PBEsol gives AlB₂Ga₅N₈ (P3m1) (under an applied pressure of 3 GPa) a theoretical band gap of 2.65 eV.
SevenNet-l3i5 (machine-learned potential) gives ScPb2TaO6 (P4/mcc) a formation energy of -2.35 eV/atom.
GFN1-xTB (tight binding) gives Al7NP3As3 (R3m) a volume of 20.2 Å³/atom.
PBEsol predicts that Cd₂Ga₃Zn₃ (R32) has a density of states within about 0.2 eV of the Fermi level of 0.342 states/eV per atom.
PBEsol gives La₂Nb₂O₉Pb (I4/mmm) a theoretical band gap of 1.44 eV.
r2SCAN gives CoNi₃ (P4/nmm) a density of states within about 0.2 eV of the Fermi level of 1.087 states/eV per atom, a spin polarisation near the Fermi level of -72.37 %, a shear modulus (Hill average) of 108.9 GPa, a Young's modulus (Hill average) of 280.1 GPa, an elastic constant C11 of 399.6 GPa and an elastic constant C12 of 89.77 GPa.
PBEsol gives Co₂MoTi₃ (P3̄m1) a net magnetic moment of 0.03 μB/atom.
AM05 gives NiS₃Sr (P6₃/mmc) a volume of 19.3 Å³/atom.
vdW-DF-cx gives C-type lutetium disilicate (under an applied pressure of 3 GPa) a mean electron effective mass of 0.46 m_e.
HSE06 gives MgNa₂S₄Sn (I4̄) (remark: doubtful: it relaxed to a cell whose proportions differ from the given one's by over 8%) an elastic Debye temperature of 228.6 K.
PBEsol gives Co₃Ti₄ (R3̄) a volume of 13.0 Å³/atom.
optB88-vdW predicts that Cu2V2Se3S3 (Pm) (+1.5% uniaxial strain along [001], other dimensions held) has a density of states within about 0.2 eV of the Fermi level of 0.591 states/eV per atom.
HSE06 gives Ir₂NiPt (P4/mmm) (remark: doubtful: it includes the strain energy of another functional's geometry) an energy relative to the I-4m2 structure of 79.91 meV/atom.
PBEsol gives Pd₃Se₆SnTe₂ (P1) a density of states within about 0.4 eV of the Fermi level of 0.403 states/eV per atom.
MACE-MPA-0+D3(BJ) (machine-learned potential) gives Hf₄S₂Se₁₀TiZr (P1) ((001) biaxial strain, ε = +3%) an energy relative to the unstrained cell of 10.50 meV/atom and a mean in-plane stress, positive in tension of 2.192 GPa.
LAK gives NbO₅V (Cc) (+3% [010] uniaxial strain) (remark: doubtful) a mean electron effective mass of 1.91 m_e.
HSE06 predicts that VCrPt6 (P4/mmm) has a volume of 14.9 Å³/atom.
PBEsol predicts that O₄Rb₃Re (Imm2) (+2.4% [001] uniaxial strain) (remark: doubtful) has an extinction coefficient at 193 nm of 0.671.
r2SCAN gives CoGe₆La (P4/mmm) a density of 6.825 g/cm³, a mean distance to the nearest neighbour of 2.637 Å, a lattice constant a of 4.233 Å, a lattice constant c of 8.604 Å and a mean distance from the Ge site to its first shell of neighbours of 2.754 Å.
PBEsol gives MnIrCoAl (P4/nmm) (+2.4% uniaxial strain along [001]) a lattice constant a of 4.107 Å, a lattice constant c of 5.958 Å, a density of 11.01 g/cm³, a mean distance to the nearest neighbour of 2.524 Å, a shortest distance from Al to its first shell of neighbours of 2.542 Å and a longest distance from Al to its first shell of neighbours of 2.563 Å.
r2SCAN gives CGe₄Sn (Cm) (-1.5% [001] uniaxial strain) a volume of 20.2 Å³/atom.
rev-vdW-DF2 gives Ga₅H₉ (I4mm) a median energy of the optical transitions of 4.939 eV.
PBEsol gives MnIr8 (I4/mmm) a transverse speed of sound in a polycrystal of 3.297 km/s and an elastic Debye temperature of 453.8 K.
PBEsol gives AmF₂O₂Rb (R3̄m) (+2.25% equibiaxial strain in (112̄0), other strain components zero) (remark: doubtful) a density of states within about 0.2 eV of the Fermi level of 0.936 states/eV per atom and a spin polarisation near the Fermi level of 100 %.